First-principles data

PBEsol+D3(BJ) predicts that ordered ZnS0.5Te0.5 (space group #122) has a hole mass (harmonic mean over directions) of 0.289 m_e. rVV10 predicts that C3H6CrN2O6 (space group #11) (remark: doubtful) has a hole mass (harmonic mean over directions) of 5.101 m_e. DFT-r2SCAN gives SrPbW2O8 (space group #82) a hole mass (harmonic mean over directions) of 2.228 m_e. DFT-r2SCAN predicts that Zn3Pb2S4Se (space group #119) (remark: doubtful: the gap is so narrow that the bands may be inverted) has a hole mass (harmonic mean over directions) of 0.554 m_e. DFT-PBEsol predicts that Ca2TiO4 (space group P4122) (+1% uniaxial strain along [001]) has a hole mass (harmonic mean over directions) of 1.956 m_e, an energy relative to the unstrained cell of 0.089 meV/atom and a uniaxial stress, positive in tension of 0.405 GPa. DFT-PBEsol gives In2Ga3Al2P7 (space group #160) (uniaxial strain ∥ [1-100]: -1.5%) a hole mass (harmonic mean over directions) of 0.283 m_e, an energy relative to the unstrained cell of 1.797 meV/atom and a uniaxial stress, positive in tension of -1.714 GPa. DFT (LDA) predicts that Rb2MgBr2Cl2 (space group I4/mmm) (on the lattice of Cs2MgBr2Cl2) has a hole mass (harmonic mean over directions) of 1.892 m_e. r2SCAN+D3(BJ) gives C11H15CuCl2N2O2 (space group #1) a hole mass (harmonic mean over directions) of 3.417 m_e. DFT-PBEsol gives NaCdI3 (space group #148) ((0001) in-plane biaxial strain of -2%) a hole mass (harmonic mean over directions) of 0.855 m_e, an energy relative to the unstrained cell of 2.822 meV/atom and a mean in-plane stress, positive in tension of -0.578 GPa. DFT-r2SCAN gives Ga4Al3SbAs6 (space group #160) (remark: doubtful: the gap is so narrow that the bands may be inverted) a hole mass (harmonic mean over directions) of 0.230 m_e. DFT-PBEsol gives MgMnMo2O8 (space group #3) ((010) in-plane biaxial strain of +1%) a hole mass (harmonic mean over directions) of 1.025 m_e, a largest spin moment on one atom of 4.139 μB, an energy relative to the unstrained cell of 1.495 meV/atom and a mean in-plane stress, positive in tension of 2.467 GPa. mBJ gives IGZO (space group #160) (under biaxial strain of +1.5% in the (10-10) plane, other dimensions fixed) a hole mass (harmonic mean over directions) of 1.801 m_e. GLLB-SC predicts that Pb2Mg2SSe3 (space group P4mm) (+3% biaxial strain in the (110) plane, other dimensions held) has a hole mass (harmonic mean over directions) of 0.287 m_e. DFT-r2SCAN predicts that K4AuH3 (space group #69) (remark: doubtful) has a hole mass (harmonic mean over directions) of 1.058 m_e. DFT-r2SCAN gives BaSiOSe2 (space group P212121) a hole mass (harmonic mean over directions) of 0.932 m_e, a shear modulus (Hill average) of 17.11 GPa, a Young's modulus (Hill average) of 42.70 GPa, a Poisson's ratio (Hill average) of 0.247 and a longitudinal speed of sound in a polycrystal of 3.391 km/s. rev-vdW-DF2 gives AlB3N3P (space group #187) (remark: doubtful: the gap is so narrow that the bands may be inverted) a hole mass (harmonic mean over directions) of 0.534 m_e. DFT (LDA) predicts that C8H4Cl2N2 (space group #15) (at 2 GPa) has a hole mass (harmonic mean over directions) of 1.490 m_e. mTASK predicts that Mg2Pb3S3Se2 (space group #166) has a hole mass (harmonic mean over directions) of 0.277 m_e and a median energy of the optical transitions of 5.187 eV. r2SCAN+D4 predicts that C4H8N10O8 (space group #2) (at 2 GPa) (remark: doubtful) has a hole mass (harmonic mean over directions) of 4.221 m_e. GLLB-SC gives defect chalcopyrite cadmium thioaluminate (space group #82) (remark: doubtful) a hole mass (harmonic mean over directions) of 1.973 m_e. DFT-r2SCAN gives Rb2LaInO4 (space group #10) (lattice fixed to that of Rb2LaYO4) a hole mass (harmonic mean over directions) of 1.635 m_e, a shear modulus (Hill average) of 33.69 GPa, a Young's modulus (Hill average) of 86.49 GPa, a Poisson's ratio (Hill average) of 0.284 and a longitudinal speed of sound in a polycrystal of 4.502 km/s. HSE06+D3 predicts that C18H12N4 (space group #2) (at 1 GPa) (remark: doubtful) has a hole mass (harmonic mean over directions) of 0.707 m_e. BEEF-vdW gives Ca3Mg6BiSb2As3 (space group #157) a hole mass (harmonic mean over directions) of 0.240 m_e. DFT-r2SCAN gives Al7As4Sb3 (space group #146) a hole mass (harmonic mean over directions) of 0.247 m_e, a shear modulus (Hill average) of 38.91 GPa, a Young's modulus (Hill average) of 97.53 GPa, an elastic constant C11 of 124.5 GPa and an elastic constant C12 of 40.16 GPa.